Relaxed structures from a DFT study of interstitial H in amorphous Sn-Zn oxide (Sn:Zn = 2:1)

They can include metastable forms and reference structures, such as a clean host or a free molecule. Learned potentials proposed many of the starting structures, and made any amorphous part.

A periodic cell (HO95Sn38Zn19, charge +1), relaxed in r2SCAN:
153
Lattice="12.2339 0 0 0 12.2339 0 0 0 12.2339" pbc="T T T"
O 8.543 8.867 0.179
O 0.418 11.08 0.23
Zn 3.087 4.363 0.349
O 1.336 3.625 0.431
Sn 11.585 9.308 0.413
O 6.756 6.564 0.472
O 4.973 0.749 0.599
Sn 8.849 6.878 0.747
O 10.852 7.379 0.737
Sn 10.177 0.398 0.815
O 9.6 2.328 0.828
O 3.475 6.396 0.779
O 12.145 1.323 0.987
O 8.899 4.828 0.968
Sn 5.141 7.509 1.128
O 2.919 10.806 1.169
O 8.126 12.2 1.159
O 6.801 2.611 1.322
O 10.347 10.627 1.317
Zn 4.915 11.041 1.403
Sn 1.566 0.158 1.588
O 4.421 3.847 1.6
Zn 8.356 10.095 1.612
Sn 11.995 3.331 1.663
Sn 0.299 6.785 1.764
O 0.29 8.746 2.145
O 5.283 9.247 2.18
Sn 4.973 1.998 2.296
Sn 8.455 3.354 2.28
H 2.775 6.531 2.356
Zn 2.035 9.525 2.418
O 8.519 7.546 2.537
O 12.099 5.132 2.618
O 2.863 1.293 2.672
O 10.371 0.422 2.872
O 10.391 3.37 2.98
O 2.064 6.877 2.951
Zn 7.605 0.357 3.134
O 5.051 6.819 3.081
O 0.947 11.234 3.18
O 5.511 0.262 3.28
Zn 4.737 4.929 3.297
O 7.839 10.72 3.342
Zn 11.227 10.941 3.26
O 0.489 2.442 3.385
O 5.65 3.274 3.765
O 7.903 4.665 3.785
O 8.268 2.028 3.857
O 3.149 9.483 3.967
Sn 8.337 6.581 4.223
Sn 5.024 8.648 4.172
O 10.317 9.585 4.224
Sn 10.743 1.779 4.297
Zn 11.225 4.9 4.447
O 10.33 6.704 4.545
O 7.044 8.226 4.53
Sn 1.881 1.505 4.564
O 3.2 4.934 4.653
O 0.958 8.354 4.913
Sn 8.388 9.692 4.899
O 3.925 1.951 5.115
Sn 2.133 6.609 5.056
O 0.088 0.774 5.193
Sn 7.09 3.242 5.203
Sn 4.887 0.135 5.312
Sn 1.779 10.228 5.317
O 5.413 10.322 5.348
O 2.781 11.98 5.307
O 10.735 3.339 5.549
O 0.349 5.786 5.522
Sn 11.258 8.303 5.532
O 9.864 0.382 5.636
O 4.02 7.551 5.715
O 6.497 1.341 5.822
O 1.813 2.779 6.142
Sn 3.691 3.679 6.124
O 5.582 4.484 6.133
O 7.837 6.031 6.054
O 12.134 10.425 6.16
O 9.384 8.516 6.344
Zn 8.18 0.593 6.473
O 7.89 10.73 6.567
Sn 11.467 0.021 6.876
O 8.256 3.294 6.852
Sn 6.135 6.273 7.053
O 2.063 6.529 7.138
O 6.519 8.203 7.165
O 2.384 9.709 7.203
Sn 6.038 10.125 7.379
O 5.004 11.94 7.355
Sn 10.244 3.542 7.492
O 10.334 5.581 7.459
O 11.859 7.938 7.508
Sn 0.12 5.915 7.601
Zn 8.903 6.88 7.591
O 0.937 0.496 7.832
Sn 3.419 7.87 7.789
Zn 9.339 9.857 7.759
O 0.063 3.895 7.902
O 3.025 3.842 8.033
O 10.655 1.595 8.051
Sn 1.501 2.409 8.178
O 7.831 0.862 8.309
O 4.545 6.205 8.258
Zn 5.886 1.218 8.371
O 10.407 11.296 8.438
Zn 2.578 11.605 8.363
Zn 0.86 9.08 8.472
O 5.635 3.194 8.638
O 7.367 5.781 8.624
O 4.547 9.322 8.577
Zn 7.495 3.659 8.734
O 9.18 8.386 9.028
O 3.084 1.194 9.051
O 6.829 10.417 9.248
O 9.404 3.478 9.398
Sn 9.385 0.776 9.489
Sn 4.254 4.397 9.521
O 2.301 7.988 9.473
O 1.133 10.65 9.639
O 12.068 6.087 9.671
O 0.957 2.823 10.084
Zn 10.605 7.319 10.086
Zn 11.504 10.993 10.084
O 5.751 0.755 10.279
Sn 5.27 9.708 10.443
O 2.542 5.237 10.499
O 6.676 8.188 10.463
Sn 8.309 9.435 10.511
O 3.764 11.12 10.507
Sn 6.992 6.208 10.581
O 10.903 9.252 10.778
O 8.674 11.394 10.799
Sn 3.908 1.088 10.92
Sn 0.574 4.639 10.925
O 5.12 5.572 10.869
O 10.919 0.499 10.957
O 8.325 1.697 10.965
O 7.321 4.207 11.001
O 9.02 6.436 10.996
O 4.138 3.091 11.181
Zn 0.412 1.469 11.264
Sn 2.577 7.175 11.296
Sn 9.195 3.606 11.442
Sn 2.106 10.555 11.447
Sn 7.038 0.27 11.714
O 4.216 8.479 11.695
O 2.145 0.592 11.817
O 11.157 3.98 11.885
O 1.437 8.747 11.956
O 6.177 10.646 12.031
Zn 5.834 3.804 12.221
O 0.944 6.25 12.203

A periodic cell (HO95Sn38Zn19, charge +1), relaxed in HSE06:
153
Lattice="12.2339 0 0 0 12.2339 0 0 0 12.2339" pbc="T T T"
O 8.543 8.869 0.189
O 0.421 11.08 0.192
Zn 3.1 4.369 0.34
Sn 11.588 9.325 0.404
O 1.33 3.66 0.453
O 6.766 6.6 0.485
O 4.99 0.758 0.61
O 10.851 7.403 0.744
Sn 10.19 0.425 0.821
O 9.569 2.333 0.823
O 3.478 6.42 0.773
Sn 8.859 6.89 0.778
O 12.136 1.343 0.988
O 8.908 4.845 0.979
Sn 5.14 7.515 1.138
O 8.142 12.209 1.123
O 2.905 10.833 1.16
O 6.808 2.649 1.349
O 10.363 10.654 1.297
Zn 4.902 11.039 1.374
Sn 1.572 0.191 1.57
O 4.408 3.836 1.61
Zn 8.372 10.137 1.593
Sn 12.01 3.349 1.683
Sn 0.31 6.79 1.734
O 0.31 8.745 2.097
O 5.272 9.246 2.185
Sn 4.982 2.012 2.296
Sn 8.46 3.39 2.293
H 2.761 6.536 2.348
Zn 2.007 9.585 2.41
O 12.023 5.169 2.591
O 8.52 7.529 2.573
O 2.856 1.301 2.675
O 10.359 0.441 2.87
O 2.031 6.821 2.942
O 10.397 3.351 2.965
Zn 7.596 0.379 3.113
O 5.065 6.824 3.072
O 0.924 11.287 3.125
O 5.511 0.291 3.283
Zn 4.713 4.928 3.309
O 7.85 10.74 3.337
Zn 11.222 10.961 3.256
O 0.495 2.46 3.39
O 8.278 2.048 3.845
O 5.671 3.282 3.761
O 7.938 4.682 3.848
O 3.135 9.542 3.928
Sn 4.989 8.644 4.17
O 10.311 9.603 4.232
Sn 10.737 1.785 4.294
Sn 8.34 6.601 4.269
Zn 11.221 4.918 4.459
Sn 1.875 1.494 4.557
O 10.318 6.729 4.622
O 7.033 8.251 4.591
O 3.197 4.923 4.677
O 0.922 8.354 4.886
Sn 8.391 9.707 4.88
O 3.928 1.954 5.104
Sn 2.105 6.605 5.052
O 0.072 0.797 5.187
Sn 7.099 3.21 5.198
Sn 4.875 0.152 5.29
Sn 1.806 10.195 5.323
O 5.352 10.33 5.349
O 2.764 11.98 5.292
O 10.71 3.336 5.541
O 0.375 5.738 5.538
O 9.863 0.364 5.636
O 3.851 7.576 5.562
Sn 11.257 8.352 5.56
O 6.522 1.321 5.78
Sn 3.676 3.665 6.121
O 5.592 4.44 6.133
O 7.834 6.173 6.127
O 12.155 10.441 6.129
O 1.831 2.733 6.153
O 9.38 8.566 6.357
Zn 8.17 0.548 6.473
O 7.808 10.671 6.56
Sn 11.472 0.02 6.858
O 8.256 3.353 6.853
Sn 6.158 6.137 7.132
O 2.09 6.578 7.139
O 5.778 8.105 7.126
O 2.421 9.671 7.163
O 5.014 11.994 7.32
Sn 5.94 10.154 7.371
Sn 10.263 3.534 7.491
O 10.384 5.557 7.474
O 11.878 7.923 7.502
Sn 0.169 5.906 7.597
Zn 8.999 6.864 7.625
Sn 3.601 7.87 7.715
O 0.917 0.497 7.84
Zn 9.284 9.89 7.781
O 0.086 3.881 7.881
O 10.645 1.589 8.037
O 3.057 3.768 8.041
Sn 1.504 2.393 8.189
O 7.852 0.856 8.305
O 4.524 6.074 8.253
Zn 5.906 1.228 8.386
O 10.416 11.302 8.424
Zn 2.55 11.584 8.37
Zn 0.995 8.969 8.469
O 4.423 9.527 8.644
O 5.673 3.204 8.669
O 7.403 5.815 8.675
Zn 7.537 3.638 8.776
O 9.176 8.387 9.029
O 3.055 1.153 9.094
O 6.843 10.33 9.185
O 9.439 3.484 9.409
O 2.444 7.92 9.429
Sn 9.407 0.751 9.476
Sn 4.258 4.367 9.537
O 1.176 10.603 9.626
O 12.098 6.073 9.666
O 0.939 2.836 10.081
Zn 10.634 7.314 10.123
Zn 11.536 10.964 10.053
O 5.757 0.732 10.285
O 6.664 8.172 10.445
O 2.566 5.21 10.537
Sn 8.3 9.395 10.52
Sn 5.273 9.716 10.45
Sn 7.006 6.201 10.634
O 3.796 11.148 10.647
O 8.653 11.357 10.742
O 10.912 9.243 10.78
Sn 3.917 1.063 10.945
O 8.35 1.674 10.94
Sn 0.585 4.64 10.938
O 5.156 5.517 10.889
O 10.912 0.477 10.956
O 7.371 4.206 11.018
O 9.018 6.481 11.026
O 4.155 3.059 11.179
Zn 0.401 1.472 11.259
Sn 2.608 7.175 11.278
Sn 9.221 3.587 11.451
Sn 2.107 10.556 11.453
Sn 7.073 0.241 11.672
O 4.25 8.471 11.7
O 2.137 0.628 11.836
O 11.166 3.979 11.893
O 1.456 8.743 11.901
O 6.212 10.637 12.011
Zn 5.846 3.782 12.21
O 0.95 6.27 12.179

A periodic cell (HO95Sn38Zn19, charge -1), relaxed in r2SCAN:
153
Lattice="12.2339 0 0 0 12.2339 0 0 0 12.2339" pbc="T T T"
Zn 5.865 3.93 0.053
O 8.445 8.846 0.171
O 1.351 3.772 0.407
Zn 3.114 4.472 0.351
O 6.744 6.524 0.444
Sn 11.657 9.304 0.446
O 5.087 0.797 0.625
O 0.475 11.165 0.615
Sn 10.228 0.361 0.75
O 3.486 6.439 0.659
Sn 8.87 6.89 0.746
O 12.101 1.386 0.767
O 9.611 2.328 0.806
O 10.857 7.395 0.891
O 8.938 4.838 0.993
Sn 5.141 7.501 1.121
O 8.162 12.212 1.158
O 10.332 10.569 1.31
O 2.994 10.885 1.317
O 6.816 2.672 1.38
Sn 11.977 3.288 1.521
Zn 4.96 11.051 1.45
O 4.427 3.869 1.609
Zn 8.368 10.072 1.596
Sn 1.502 0.402 1.807
Sn 0.439 6.713 1.753
O 0.428 8.71 2.091
O 5.281 9.227 2.207
Sn 5.007 2.014 2.328
Sn 8.512 3.325 2.258
Zn 2.135 9.514 2.402
O 12.065 5.044 2.536
O 8.309 7.584 2.482
O 10.506 0.358 2.818
O 3.107 1.232 2.839
O 2.074 6.719 2.914
O 0.772 2.061 3.01
O 10.489 3.243 2.979
Zn 7.592 0.334 3.11
O 5.226 6.778 3.085
Zn 11.283 10.831 3.193
O 5.587 0.255 3.305
Zn 4.582 4.966 3.258
O 7.906 10.711 3.336
O 1.007 11.161 3.356
O 8.351 1.976 3.843
O 7.881 4.569 3.754
O 5.53 3.271 3.85
O 3.132 9.236 4.033
Sn 8.085 6.542 4.111
Sn 5.057 8.61 4.192
O 10.371 9.492 4.189
Sn 10.544 1.669 4.315
Zn 11.058 4.785 4.316
O 10.089 6.518 4.296
O 7.04 8.271 4.593
Sn 1.949 1.502 4.66
O 3.179 4.988 4.675
O 0.813 8.391 4.829
Sn 1.91 6.571 4.86
Sn 8.449 9.679 4.881
O 0.043 0.932 5.187
Sn 7.034 3.264 5.224
Sn 1.745 10.235 5.192
Sn 4.927 0.118 5.349
Sn 11.136 7.921 5.298
O 2.828 11.939 5.275
O 3.927 1.905 5.414
O 0.08 5.88 5.395
O 5.423 10.311 5.359
O 10.663 3.271 5.53
O 9.852 0.28 5.664
O 6.563 1.323 5.758
O 4.463 7.5 5.89
O 7.69 5.989 5.959
O 1.763 2.939 6.066
Sn 3.694 3.754 6.14
O 5.569 4.483 6.187
O 9.371 8.419 6.244
O 0.013 10.567 6.298
Zn 8.158 0.527 6.505
O 7.944 10.698 6.557
O 8.222 3.281 6.846
Sn 11.507 0.12 6.899
O 2.006 6.517 6.916
Sn 6.017 6.415 6.968
O 2.364 9.517 7.008
O 11.718 7.845 7.253
O 10.244 5.577 7.383
O 6.802 8.216 7.351
Sn 6.08 10.079 7.386
O 5.116 11.943 7.368
Sn 10.191 3.547 7.479
Sn 0.042 5.934 7.554
Zn 8.772 6.891 7.551
O 1.069 0.613 7.711
Sn 3.34 7.846 7.749
Zn 9.434 9.781 7.668
O 0.026 3.933 7.833
Zn 0.574 9.348 7.801
O 2.996 3.916 8.028
O 10.661 1.61 8.082
Sn 1.502 2.522 8.174
O 4.491 6.192 8.248
O 7.855 0.858 8.327
Zn 5.901 1.22 8.416
O 10.406 11.292 8.4
O 4.55 9.289 8.526
O 7.302 5.795 8.576
O 5.616 3.186 8.664
Zn 7.456 3.727 8.702
Zn 2.494 11.831 8.731
O 9.232 8.406 9.012
O 3.12 1.396 9.175
H 0.319 9.34 9.314
O 6.803 10.448 9.266
O 9.37 3.563 9.37
O 2.321 7.911 9.426
Sn 9.391 0.676 9.522
Sn 4.258 4.44 9.52
O 12.025 6.08 9.605
Zn 11.633 10.664 9.84
O 0.842 2.801 10.06
Zn 10.634 7.36 10.088
O 1.066 11.61 10.145
O 5.74 0.766 10.305
O 6.657 8.21 10.445
Sn 5.23 9.741 10.417
O 2.531 5.234 10.475
Sn 7.004 6.239 10.545
Sn 8.307 9.422 10.497
O 3.699 11.161 10.465
O 5.135 5.626 10.834
O 8.609 11.377 10.814
O 8.319 1.704 10.945
Sn 0.585 4.658 10.894
O 10.763 9.255 10.906
O 10.843 0.407 10.957
Zn 0.487 1.171 11.034
Sn 3.959 1.213 11.03
O 7.331 4.241 11.02
O 9.033 6.473 10.988
O 4.203 3.192 11.236
Sn 2.582 7.264 11.243
Sn 9.196 3.601 11.41
Sn 7.035 0.272 11.731
O 4.212 8.568 11.725
Sn 2.123 10.797 11.677
O 1.405 8.935 11.795
O 11.138 4.056 11.851
O 6.125 10.677 12.038
O 2.296 0.767 12.099
O 0.889 6.398 12.076

A periodic cell (HO95Sn38Zn19, charge -1), relaxed in HSE06:
153
Lattice="12.2339 0 0 0 12.2339 0 0 0 12.2339" pbc="T T T"
Zn 5.877 3.908 0.054
O 8.462 8.85 0.157
Zn 3.118 4.476 0.347
O 1.338 3.798 0.417
O 6.742 6.553 0.437
Sn 11.678 9.31 0.451
O 5.108 0.808 0.629
O 0.503 11.171 0.647
O 3.487 6.454 0.66
Sn 8.874 6.89 0.739
Sn 10.23 0.38 0.762
O 12.1 1.393 0.781
O 9.585 2.328 0.805
O 10.856 7.41 0.898
O 8.937 4.839 0.99
Sn 5.14 7.503 1.119
O 8.17 12.204 1.128
O 10.362 10.587 1.299
O 3.006 10.895 1.306
O 6.814 2.696 1.412
Zn 4.967 11.038 1.419
Sn 11.985 3.288 1.527
O 4.408 3.853 1.622
Zn 8.407 10.083 1.585
Sn 0.427 6.706 1.744
Sn 1.518 0.412 1.812
O 0.45 8.695 2.072
O 5.274 9.217 2.205
Sn 5.012 2.018 2.34
Sn 8.519 3.336 2.261
Zn 2.138 9.538 2.395
O 12.012 5.052 2.509
O 8.324 7.545 2.48
O 10.508 0.366 2.823
O 3.12 1.216 2.847
O 2.024 6.658 2.936
O 0.81 2.057 3
O 10.502 3.219 2.971
Zn 7.596 0.333 3.094
O 5.201 6.785 3.075
Zn 11.288 10.841 3.202
O 5.597 0.275 3.316
Zn 4.553 4.968 3.263
O 7.938 10.712 3.332
O 1.021 11.164 3.364
O 8.36 1.98 3.832
O 7.897 4.566 3.768
O 5.531 3.279 3.856
O 3.127 9.213 4.025
Sn 8.091 6.536 4.115
Sn 5.052 8.598 4.189
O 10.368 9.5 4.205
Sn 10.528 1.669 4.323
Zn 11.048 4.783 4.316
O 10.082 6.527 4.326
O 7.044 8.269 4.563
Sn 1.957 1.486 4.662
O 3.179 5 4.715
O 0.797 8.379 4.831
Sn 1.873 6.549 4.872
Sn 8.44 9.67 4.876
O 0.041 0.959 5.187
Sn 7.03 3.262 5.223
Sn 1.762 10.223 5.182
Sn 4.939 0.12 5.34
Sn 11.124 7.931 5.301
O 5.415 10.303 5.345
O 2.836 11.931 5.273
O 3.935 1.897 5.406
O 0.063 5.865 5.411
O 10.636 3.268 5.529
O 9.863 0.288 5.674
O 6.574 1.326 5.739
O 4.483 7.497 5.895
O 7.666 6.002 5.953
O 1.79 2.912 6.074
Sn 3.704 3.737 6.141
O 5.57 4.466 6.202
O 9.367 8.432 6.245
O 0.049 10.599 6.288
Zn 8.155 0.519 6.506
O 7.93 10.689 6.538
O 8.216 3.292 6.841
Sn 11.517 0.135 6.895
O 1.981 6.52 6.918
Sn 6.01 6.416 6.969
O 2.369 9.462 6.966
O 11.7 7.834 7.246
O 6.794 8.217 7.334
O 5.151 11.941 7.34
O 10.233 5.566 7.404
Sn 6.065 10.069 7.369
Sn 10.179 3.541 7.48
Zn 8.761 6.898 7.544
Sn 0.02 5.929 7.557
O 1.054 0.645 7.735
Sn 3.337 7.826 7.741
Zn 9.408 9.802 7.672
O 0.02 3.93 7.807
Zn 0.581 9.329 7.754
O 3.012 3.9 8.027
O 10.65 1.611 8.077
Sn 1.497 2.546 8.179
O 4.485 6.18 8.233
O 7.871 0.843 8.332
Zn 5.921 1.21 8.431
O 10.429 11.301 8.393
O 4.542 9.276 8.505
O 7.29 5.812 8.584
O 5.617 3.185 8.69
Zn 7.454 3.749 8.696
Zn 2.452 11.877 8.792
O 9.228 8.444 9.034
O 3.102 1.42 9.221
H 0.417 9.368 9.288
O 6.769 10.428 9.254
O 9.368 3.553 9.374
O 2.352 7.88 9.431
Sn 9.4 0.675 9.523
Sn 4.258 4.437 9.523
O 12.022 6.066 9.603
Zn 11.65 10.628 9.812
O 0.824 2.825 10.055
Zn 10.635 7.37 10.108
O 1.038 11.628 10.188
O 5.723 0.749 10.315
O 6.636 8.203 10.439
Sn 5.201 9.729 10.395
O 2.534 5.226 10.494
Sn 8.257 9.417 10.493
O 3.676 11.142 10.461
Sn 7.002 6.239 10.552
O 5.145 5.615 10.824
O 8.598 11.36 10.774
O 8.306 1.693 10.936
Sn 0.581 4.667 10.904
O 10.828 9.242 10.914
O 10.81 0.446 10.984
Zn 0.47 1.192 11.044
O 7.351 4.253 11.033
O 9.02 6.493 10.991
Sn 3.967 1.229 11.054
O 4.217 3.196 11.242
Sn 2.585 7.269 11.251
Sn 9.196 3.583 11.41
Sn 7.045 0.248 11.702
O 4.223 8.557 11.719
Sn 2.121 10.812 11.69
O 1.43 8.951 11.797
O 11.135 4.039 11.85
O 6.119 10.671 12.002
O 2.309 0.777 12.113
O 0.888 6.411 12.074

A periodic cell (HO95Sn38Zn19, charge +1), relaxed in r2SCAN:
153
Lattice="12.2339 0 0 0 12.2339 0 0 0 12.2339" pbc="T T T"
O 8.604 8.882 0.139
O 0.434 11.065 0.205
O 1.305 3.569 0.39
Zn 3.029 4.314 0.422
O 3.736 6.253 0.425
O 6.742 6.601 0.386
Sn 11.58 9.289 0.398
O 4.906 0.763 0.637
Sn 8.868 6.883 0.723
O 10.882 7.335 0.731
Sn 10.193 0.401 0.828
O 9.651 2.351 0.842
O 12.16 1.289 1.01
O 8.863 4.826 0.97
Sn 5.162 7.555 1.141
O 2.902 10.734 1.182
O 8.145 12.198 1.168
O 10.369 10.626 1.325
O 6.801 2.522 1.356
Zn 4.891 11.049 1.377
Sn 1.567 0.079 1.605
O 4.427 3.807 1.585
Zn 8.384 10.057 1.625
Sn 11.96 3.314 1.654
Sn 0.393 6.774 1.752
O 0.283 8.76 2.102
O 5.269 9.281 2.201
Sn 8.446 3.325 2.28
Sn 4.929 1.972 2.352
Zn 2.105 9.337 2.443
O 8.349 7.601 2.455
O 12.118 5.115 2.595
O 2.831 1.272 2.681
O 2.1 6.946 2.845
O 10.381 0.41 2.894
O 10.363 3.385 3.011
Zn 7.589 0.345 3.143
O 5.171 6.825 3.06
Zn 4.651 4.969 3.221
Zn 11.244 10.902 3.242
O 0.974 11.169 3.233
O 5.503 0.256 3.325
O 0.453 2.434 3.384
O 7.901 10.719 3.352
O 7.814 4.644 3.721
O 5.552 3.291 3.788
O 8.223 2.026 3.872
Sn 8.147 6.582 4.122
O 3.15 9.328 4.068
Sn 5.072 8.666 4.203
Sn 10.756 1.77 4.315
O 10.39 9.573 4.287
Zn 11.068 4.88 4.359
O 10.133 6.641 4.362
Sn 1.869 1.507 4.564
O 3.132 5.004 4.576
O 7.067 8.297 4.574
Sn 1.928 6.62 4.814
O 0.847 8.449 4.851
Sn 8.459 9.722 4.93
O 0.1 0.741 5.188
O 3.885 1.943 5.16
Sn 7.024 3.269 5.203
Sn 1.733 10.264 5.278
O 2.793 11.971 5.274
Sn 4.877 0.137 5.367
O 0.087 6.008 5.445
Sn 11.193 8.035 5.441
O 5.459 10.35 5.382
O 10.763 3.342 5.562
O 9.887 0.419 5.685
O 6.47 1.355 5.874
O 4.475 7.523 5.865
Sn 3.643 3.742 6.035
O 7.71 6.01 5.966
O 1.748 2.864 6.066
O 5.528 4.484 6.141
O 9.411 8.474 6.33
O 0.03 10.507 6.438
Zn 8.184 0.626 6.491
O 7.958 10.753 6.596
O 8.251 3.312 6.814
Sn 11.505 0.093 6.93
Sn 6.016 6.408 6.939
O 2.051 6.559 6.879
O 2.48 9.645 7.083
O 6.804 8.22 7.331
O 10.289 5.66 7.441
Sn 6.098 10.091 7.397
O 4.96 11.918 7.421
Sn 10.223 3.613 7.482
Zn 8.756 6.927 7.546
O 11.848 7.971 7.461
Sn 0.102 5.998 7.61
Sn 3.377 7.86 7.72
Zn 9.483 9.839 7.731
O 1.017 0.583 7.82
O 2.991 3.871 7.948
O 0.062 3.993 7.868
O 10.692 1.673 8.087
Sn 1.484 2.491 8.143
O 4.476 6.172 8.204
Zn 0.803 9.343 8.177
O 7.844 0.912 8.332
Zn 5.885 1.213 8.401
Zn 2.706 11.728 8.405
O 10.42 11.351 8.472
Zn 7.462 3.72 8.647
O 7.286 5.793 8.572
O 4.604 9.235 8.56
O 5.624 3.192 8.656
O 9.209 8.421 9.036
O 3.128 1.32 9.104
O 6.814 10.492 9.28
O 9.357 3.559 9.379
Sn 4.213 4.387 9.43
O 2.231 7.968 9.361
Sn 9.408 0.817 9.502
O 1.181 10.711 9.586
O 12.068 6.121 9.674
O 0.895 2.836 10.045
Zn 10.625 7.375 10.047
Zn 11.556 11.03 10.103
O 5.773 0.844 10.344
O 2.519 5.237 10.37
Sn 5.268 9.72 10.427
Sn 7.071 6.257 10.523
O 6.705 8.229 10.46
Sn 8.321 9.489 10.485
O 3.771 11.152 10.46
O 5.109 5.737 10.652
O 10.922 9.292 10.764
O 8.688 11.438 10.81
Sn 0.567 4.646 10.899
O 10.937 0.527 10.97
Sn 3.916 1.14 10.966
O 8.352 1.743 10.989
O 7.263 4.256 11.023
O 9.071 6.401 10.976
O 4.17 3.178 11.188
Sn 2.545 7.195 11.175
Zn 0.451 1.487 11.288
Sn 9.181 3.659 11.426
Sn 2.122 10.541 11.414
H 4.643 5.865 11.55
Sn 7.075 0.27 11.72
O 4.178 8.543 11.691
O 2.162 0.586 11.839
O 11.143 4.026 11.874
O 1.426 8.732 11.892
O 6.165 10.67 12.034
Zn 5.885 3.606 12.223
O 1.044 6.207 12.198

A periodic cell (HO95Sn38Zn19, charge +1), relaxed in HSE06:
153
Lattice="12.2339 0 0 0 12.2339 0 0 0 12.2339" pbc="T T T"
O 8.601 8.883 0.127
O 0.445 11.069 0.211
O 1.299 3.603 0.4
Zn 3.045 4.32 0.396
O 3.741 6.277 0.418
O 6.744 6.623 0.381
Sn 11.6 9.293 0.409
O 4.856 0.785 0.662
Sn 8.876 6.882 0.721
Sn 10.206 0.417 0.838
O 9.604 2.339 0.821
O 10.881 7.357 0.758
O 12.159 1.31 1.01
O 8.87 4.825 0.957
Sn 5.166 7.563 1.135
O 8.158 12.191 1.123
O 2.903 10.768 1.177
O 10.39 10.64 1.312
O 6.786 2.549 1.387
Zn 4.898 11.061 1.362
Sn 1.57 0.108 1.599
O 4.398 3.803 1.604
Zn 8.412 10.076 1.61
Sn 11.984 3.321 1.671
Sn 0.397 6.772 1.754
O 0.314 8.748 2.088
O 5.252 9.277 2.196
Sn 8.45 3.333 2.271
Sn 4.926 1.989 2.36
O 8.359 7.566 2.453
Zn 2.091 9.42 2.456
O 12.054 5.129 2.569
O 2.819 1.277 2.701
O 10.398 0.421 2.89
O 2.059 6.86 2.883
O 10.371 3.35 2.984
O 5.152 6.836 3.047
Zn 7.572 0.351 3.124
Zn 4.604 4.979 3.224
Zn 11.247 10.908 3.246
O 0.978 11.188 3.202
O 5.497 0.273 3.323
O 7.934 10.729 3.348
O 0.467 2.442 3.395
O 7.822 4.64 3.723
O 8.215 2.038 3.846
O 5.52 3.299 3.811
Sn 8.143 6.575 4.121
O 3.138 9.288 4.071
Sn 5.065 8.649 4.198
Sn 10.778 1.774 4.308
O 10.392 9.579 4.304
Zn 11.053 4.882 4.353
O 10.116 6.646 4.384
O 7.072 8.298 4.545
Sn 1.883 1.49 4.576
O 3.136 5.011 4.628
Sn 1.894 6.597 4.837
O 0.83 8.443 4.858
Sn 8.456 9.71 4.917
O 0.113 0.756 5.193
O 3.888 1.914 5.191
Sn 7.022 3.258 5.184
Sn 1.76 10.23 5.308
O 2.803 11.942 5.261
Sn 4.895 0.127 5.364
Sn 11.183 8.032 5.441
O 5.446 10.332 5.367
O 10.74 3.342 5.547
O 0.062 6.01 5.457
O 9.911 0.436 5.681
O 6.495 1.349 5.821
O 4.498 7.511 5.875
Sn 3.668 3.721 6.037
O 7.69 6.026 5.958
O 1.776 2.849 6.072
O 5.54 4.463 6.163
O 9.412 8.484 6.325
Zn 8.187 0.616 6.475
O 0.079 10.541 6.455
O 7.952 10.739 6.57
O 8.246 3.322 6.798
Sn 11.513 0.107 6.923
Sn 6.013 6.407 6.942
O 2.031 6.55 6.887
O 2.471 9.553 7.067
O 6.8 8.22 7.321
O 10.277 5.652 7.449
Sn 6.091 10.082 7.382
O 5.049 11.92 7.387
Sn 10.208 3.615 7.468
Zn 8.747 6.94 7.536
O 11.837 7.965 7.452
Sn 0.077 5.999 7.609
Sn 3.383 7.827 7.722
Zn 9.461 9.859 7.727
O 0.988 0.642 7.848
O 0.05 3.999 7.829
O 3.014 3.858 7.949
O 10.681 1.683 8.072
Sn 1.473 2.54 8.14
O 4.482 6.158 8.208
Zn 0.82 9.319 8.176
O 7.866 0.887 8.324
Zn 5.913 1.199 8.428
O 4.6 9.225 8.543
O 10.441 11.366 8.458
Zn 7.464 3.742 8.629
O 7.281 5.807 8.58
Zn 2.567 11.803 8.554
O 5.631 3.185 8.686
O 9.215 8.455 9.049
O 3.117 1.345 9.163
O 6.791 10.469 9.276
O 9.361 3.566 9.373
Sn 4.217 4.375 9.438
O 2.253 7.941 9.369
Sn 9.433 0.813 9.476
O 1.178 10.704 9.604
O 12.066 6.105 9.667
O 0.872 2.872 10.035
Zn 10.632 7.386 10.063
Zn 11.534 11.017 10.117
O 5.772 0.84 10.375
O 2.53 5.228 10.402
O 6.68 8.212 10.449
Sn 5.244 9.71 10.405
Sn 7.076 6.249 10.532
Sn 8.275 9.461 10.48
O 3.757 11.147 10.48
O 5.128 5.705 10.66
O 10.986 9.266 10.779
O 8.703 11.398 10.754
Sn 0.561 4.661 10.916
O 10.93 0.523 10.977
Sn 3.926 1.147 11.008
O 8.369 1.717 10.951
O 7.291 4.258 11.033
O 9.062 6.435 10.98
O 4.185 3.176 11.194
Sn 2.552 7.199 11.184
Zn 0.443 1.51 11.279
Sn 9.189 3.634 11.42
Sn 2.122 10.546 11.439
H 4.652 5.869 11.535
Sn 7.132 0.214 11.65
O 4.19 8.542 11.686
O 2.153 0.605 11.845
O 11.144 4 11.872
O 1.456 8.74 11.898
O 6.161 10.672 12.002
Zn 5.901 3.585 12.217
O 1.032 6.232 12.192
